crystal & case & functional & remark & isotropic ²⁷Al HFCC [MHz] & ²⁷Al anisotropic hyperfine constant b (A∥ = a + 2b) [MHz] \\
\hline
AlN (aluminium nitride) & Hf_Al-Ti_Al, charge +1, spin 1/2, about Cs symmetry, nucleus: Al with 4 N at 1.87 to 1.90 Å, 3.17 Å from the atom with the most spin, mean of 2 alike & HSE06 hybrid DFT & the isotropic part lacks core polarization & 9.24 & 0.91 \\